First-principles data

r2SCAN gives the Ca-Ir-Sn compound CaIrSn [P-62m] a magnetization M of 0.00 μ_B/atom.
r2SCAN gives YOsB2 (yttrium osmium boride) [Pnma] a D_calc of 10.03 g/cc, an energy above the convex hull of competing phases of -5 meV/atom, a cohesive energy (E_coh) of 6.78 eV/atom and a total DOS at the Fermi energy of 0.36 per eV per atom.
r2SCAN gives C15 YbAl2 a D_calc of 6.29 g/cc, an energy above the convex hull of competing phases of -58 meV/atom, a cohesive energy (E_coh) of 3.56 eV/atom and a total DOS at the Fermi energy of 0.82 per eV per atom. Measurements on it find a density of 6.168 g/cm³ (X-ray density).
a learned potential, Reuss's bound at 300 K, on a structure that the potential relaxed and DFT didn't predicts that the Sc-Zr-Sn compound ScZr2Sn [Cmcm] has a bulk modulus in the Reuss approximation at room temperature computed with a machine-learned force field of 95.8 GPa.
r2SCAN gives the Th-Rh-Ga compound ThRhGa [P-62m] a line resistivity at 8 nm linewidth and 300 K (square cross-section, r2SCAN) of 49.1 micro-ohm cm.
HSE06 predicts that TiPN3 [C2/m] has a calculated smallest direct gap of 1.77 eV.
a fit to the RPA's screening (on r2SCAN's bands) predicts that LiAs3O4Cl2 [P1] has a screening parameter μ of 1.29 Å⁻¹.
G0W0 from r2SCAN (with r2SCAN's spin-orbit coupling added) predicts that LiBaAgS2 (lithium barium silver sulfide) [P3m1] has a calculated lowest direct G₀W₀ quasiparticle gap including SOC of 2.88 eV and a calculated energy of the minimum direct gap above Eg in G₀W₀ with SO coupling of 0.00 eV.
Boltzmann equation in PET-MAD, on a structure that the potential relaxed and DFT didn't gives ZnReN3 (zinc rhenium nitride) [Cc] (temperature: 300, grain: 50) an average lattice thermal conductivity at room temperature from the Boltzmann transport equation with a machine-learned potential of 5.06 W m⁻¹ K⁻¹, a κL along the highest-κL direction (BTE, MLIP, 300 K) of 5.93 W m⁻¹ K⁻¹, a smallest eigenvalue of κ_lat (ML potential, phonon BTE, T = 300 K) of 4.22 W m⁻¹ K⁻¹, a MLIP-based Boltzmann-transport lattice thermal conductivity anisotropy (highest/lowest direction) at room temperature of 1.41, an isotropic average of κl at room temperature in the absence of isotopic disorder (MLFF-based Boltzmann transport calculation) of 5.09 W m⁻¹ K⁻¹ and a phonon ⟨Γ/ω⟩ at room temperature (MLIP, BTE) of 2.1 %.
r2SCAN predicts that Th2ScGa6 [P6/mmm] has a D_calc of 8.06 g/cc, an energy above the convex hull of competing phases of 49 meV/atom, a cohesive energy (E_coh) of 4.31 eV/atom and a total DOS at the Fermi energy of 0.31 per eV per atom.
r2SCAN+rVV10 predicts that ScHBr [R-3m] has a D_calc of 4.09 g/cc, an energy above the convex hull of competing phases of -63 meV/atom, a cohesive energy (E_coh) of 4.02 eV/atom and a total DOS at the Fermi energy of 0.16 per eV per atom.
r2SCAN+D4 gives SbNS2F6 [C2/m] a magnetization M of 0.00 μ_B/atom.
a learned potential, harmonic, on a structure that the potential relaxed and DFT didn't gives K3NaCuO2Br [Ama2] a MLIP-predicted lowest ω_opt(Γ) (< 0 if imaginary) of 43 cm^-1, a MLIP highest zone-center phonon frequency without the non-analytical correction of 622 cm^-1, a MLIP-predicted frequency of the softest cell-doubling mode (negative for an unstable mode) of -46 cm^-1, a most negative phonon frequency (MLIP, 0 if no imaginary modes) of -46 cm^-1 and a highest phonon wavenumber calculated with a machine-learning force field of 671 cm^-1.
r2SCAN+rVV10 gives GaHf2SbTe2 [P-4m2] a D_calc of 9.92 g/cc, a cohesive energy (E_coh) of 4.78 eV/atom and a total DOS at the Fermi energy of 0.117 per eV per atom.
r2SCAN predicts that K2Sr(SO4)2 [R-3m] has a calculated electronic band gap of 6.83 eV.
r2SCAN+rVV10 gives Ag3TeI [Pmmn] a m*_DOS,e of 0.17 mₑ, a smallest principal value of the conduction-band effective mass tensor of 0.15 mₑ, a m*e along the heaviest axis of 0.21 mₑ, a splitting between the lowest and next conduction bands at the conduction band minimum of 0.52 eV, a DOS effective mass md* for holes of 1.01 mₑ and a hole effective mass in the lightest direction of 0.22 mₑ.